Calculated properties

SevenNet-l3i5 (machine-learned potential) run on monoclinic SnGeSi4O12 in #5 finished: bulk modulus B = 33 GPa
MACE-MPA-0 (machine-learned potential) run on orthorhombic ordered Hf0.5Zr0.5As2 in #31 finished: bulk modulus B = 109 GPa
PET-OMAD-S (machine-learned potential) run on cubic ordered GaSb0.75As0.25 in #215 finished: bulk modulus B = 52 GPa
PBEsol run on AuCdSn2 in P-3m1 finished: bulk modulus B = 63 GPa
PET-OMat-S (machine-learned potential) run on trigonal Ru2PtNi in #156 finished: bulk modulus B = 249 GPa
PBEsol run on platinum finished: bulk modulus B = 291 GPa; vs observed: bulk modulus = 279 GPa
PET-MAD-S 1.6 (machine-learned potential) run on triclinic TaNb3As3P in #1 finished: bulk modulus B = 159 GPa
PET-MAD-S 1.6 (machine-learned potential) run on trigonal ordered Sr0.25Ca0.75Mg2 in #156 finished: bulk modulus B = 28 GPa
PBE+D3(BJ) run on monoclinic ordered InSe0.75S0.25 in #6 finished: bulk modulus B = 28 GPa
PET-MAD-S 1.6 (machine-learned potential) run on tetragonal Ge4SnSiN8 in #82 finished: bulk modulus B = 203 GPa
PBEsol run on orthorhombic Al3InPAs3 in #38 finished: bulk modulus B = 71 GPa
PET-OMat-S (machine-learned potential) run on Cd2V2O7 in C2/m finished: bulk modulus B = 81 GPa
PET-OMat-S (machine-learned potential) run on monoclinic MgCd2Co3O6 in #8 finished: bulk modulus B = 111 GPa
MACE-MPA-0+D3(BJ) (machine-learned potential) run on orthorhombic Cd2Zn2TeSe3 in #42 finished: bulk modulus B = 51 GPa
PET-OMat-S (machine-learned potential) run on rhombohedral TiTaSi2 in #166 finished: bulk modulus B = 127 GPa
PET-OMat-S (machine-learned potential) run on monoclinic MgCdZn2Se2S2 in #8 finished: bulk modulus B = 55 GPa
Stillinger-Weber (force field) run on trigonal Hg3Zn3TeSe5 in #157 finished: bulk modulus B = 59 GPa
PET-MAD-S 1.6 (machine-learned potential) run on monoclinic PbTaSi2C2Ge2 in #3 finished: bulk modulus B = 98 GPa
PET-OMAD-S (machine-learned potential) run on monoclinic W3Ta2MoB2P2 in #6 (remark: doubtful: it relaxed to a cell whose proportions differ from the given one's by over 8%) finished: bulk modulus B = 262 GPa
PET-OMat-S (machine-learned potential) run on monoclinic HfZrTi3MoN6 in #8 finished: bulk modulus B = 255 GPa
SevenNet-l3i5+D3(BJ) (machine-learned potential) run on rhombohedral MgZnGa3AlO8 in #160 finished: bulk modulus B = 177 GPa
MEAM (force field) run on monoclinic PtNi6 in #12 finished: bulk modulus B = 198 GPa
PBEsol run on Ce3ZrO8 in Pm-3m finished: bulk modulus B = 206 GPa
SevenNet-0 (machine-learned potential) run on tetragonal GdYN2 in #123 finished: bulk modulus B = 148 GPa
PET-OMat-S (machine-learned potential) run on monoclinic Hf3Zr3C2N4 in #6 finished: bulk modulus B = 236 GPa
PET-OMat-S (machine-learned potential) run on orthorhombic InGa3N2As2 in #42 finished: bulk modulus B = 86 GPa
PBE+D3(BJ) run on monoclinic MgZn2Si3N6 in #8 finished: bulk modulus B = 172 GPa
r2SCAN run on bcc tantalum metal finished: bulk modulus B = 202 GPa; vs observed: bulk modulus = 200 GPa (300 K)
PET-OMat-S (machine-learned potential) run on trigonal Ca2Mg4AsBi3 in #156 finished: bulk modulus B = 39 GPa
MACE-MPA-0 (machine-learned potential) run on triclinic HfZr3O4S2Te2 in #1 finished: bulk modulus B = 114 GPa
MACE-MPA-0 (machine-learned potential) run on trigonal InGaNAs in #156 finished: bulk modulus B = 72 GPa
PBEsol run on rhombohedral lutetia in #167 finished: bulk modulus B = 162 GPa; vs observed: Lu2O3 (Ia-3): bulk modulus = 139 GPa (293 K)